First-principles data

According to PBEsol ΔSCF on r²SCAN+rVV10 geometries, an O atom (bonded to O and 2 Hf of the surface) of adsorbed atomic O on hydroxylated m-HfO$_2$(-111) slab with 2.3 singly coordinated and 2.3 bridge-bonded OH groups per nm² of surface (coverage 0.76 per nm²) (remark: its lab check passed, but had no case like this; less sure, as electrons probably drifted into a level that the hole pulls down) has a core-level O 1s binding energy (from the vacuum level of the adsorbate-free surface, calibrated to one measured line) of 537.49 eV and a core-level O 1s binding-energy shift (relative to the substrate's own line) of 2.15 eV.

According to HSE06 ΔSCF on r²SCAN+rVV10 geometries, a surface O atom (bonded to Si, and to Ga of the adsorbate; 0.6 Å below the adsorbate-free surface's top heavy atom; one of 2 alike) beside the adsorbed product of the step O-H* + (O)2GaEt* → (O)3Ga* + C2H6 (earlier: GaEt3 binds at O-H and loses Et as C2H6, then the grafted group loses Et as C2H6 to another O-H) on amorphous SiO2 with 4.1 OH per nm² (coverage 0.69 per nm²) (remark: its lab check passed, but had no case like this; one small patch, and a learned potential made the glass; the surface is metastable, as it has a lower form; the product may have lower forms) has a core-level O 1s binding energy (from the vacuum level of the adsorbate-free surface, calibrated to one measured line) of 537.92 eV and a core-level O 1s binding-energy shift (relative to the substrate's own line) of -0.25 eV.

At the r²SCAN ΔSCF on r²SCAN+rVV10 geometries level, an O atom (bonded to C) of intact adsorbed CO on H-covered Ru(0001) (θ = 1 ML, fcc sites) (coverage 0.99 per nm²) shows a core-level O 1s binding energy (from the Fermi level, calibrated to one measured line) of 532.40 eV.

At the r²SCAN ΔSCF on r²SCAN+rVV10 geometries level, a surface O atom (bonded to 3 Al, and to Hf of the adsorbate; 0.1 Å below the adsorbate-free surface's top heavy atom; one of 3 alike) beside the adsorbed product of the step Hf(NEtMe)4 → Hf(NEtMe)3* + NEtMe* on bare α-Al2O3(0001) (coverage 0.73 per nm²) (remark: its lab check passed, but had no case like this; the product may have lower forms) shows a core-level O 1s binding energy (from the vacuum level of the adsorbate-free surface, calibrated to one measured line) of 535.74 eV, a core-level O 1s binding-energy shift (relative to the substrate's own line) of 0.40 eV, an initial-state part of the O 1s shift (relative to the substrate's own line) of 0.42 eV and a final-state (screening) part of the O 1s shift (relative to the substrate's own line) of -0.02 eV.

According to r²SCAN ΔSCF on r²SCAN+rVV10 geometries, an O atom (in CO; bonded to C) of reacted CoCp(CO)2 (split into C6H5CoO (on Ir) and CO (on Ir)) on (111) surface of iridium with 25% of its fcc hollows occupied by oxygen in a 2×2 superstructure (coverage 0.98 per nm²) (remark: its lab check passed, but had no case like this; other products may be lower) has a core-level O 1s binding energy (from the Fermi level, calibrated to one measured line) of 532.27 eV.

According to r²SCAN ΔSCF on r²SCAN+rVV10 geometries, an O atom (bonded to C; one of 3 alike) of intact adsorbed Mo(CO)6 on adsorbate-free Mo(110) (coverage 0.89 per nm²) (remark: its lab check passed, but had no case like this; partly dissociated, with a bond stretched by over 18%; a charge-transfer final state, so the main line may lie higher) has a core-level O 1s binding energy (from the Fermi level, calibrated to one measured line) of 532.64 eV.

At the r²SCAN ΔSCF on r²SCAN+rVV10 geometries level, a surface O atom (bonded to In, and to Hf of the adsorbate; 0.2 Å above the adsorbate-free surface's top heavy atom) beside the adsorbed product of the step O-H* + O-HfCl3* → (O)2HfCl2* + HCl (earlier: HfCl4 binds at O-H and loses Cl as HCl) on am-InGaZnO$_4$ with a surface OH concentration of 6.9 per nm² (coverage 0.86 per nm²) (remark: its lab check passed, but had no case like this; one small patch, and a learned potential made the glass; the surface is metastable, as it has a lower form; the product may have lower forms) shows a core-level O 1s binding energy (from the vacuum level of the adsorbate-free surface, calibrated to one measured line) of 534.61 eV, a core-level O 1s binding-energy shift (relative to the substrate's own line) of 0.06 eV, an initial-state part of the O 1s shift (relative to the substrate's own line) of -0.33 eV and a final-state (screening) part of the O 1s shift (relative to the substrate's own line) of 0.39 eV.

According to PBEsol ΔSCF on r²SCAN+rVV10 geometries, an O atom (in O3Ru; bonded to Ru, and to Si of the surface) of reacted RuO4 (split into O3Ru (on Ni and Si) and O (on Si)) on bare NiSi(010), in the setting Pnma, whose b is the shortest axis (coverage 0.89 per nm²) (remark: its lab check passed, but had no case like this; the thin slab distorts; the surface is metastable, as it has a lower form; other products may be lower) has a core-level O 1s binding energy (from the Fermi level, calibrated to one measured line) of 529.36 eV.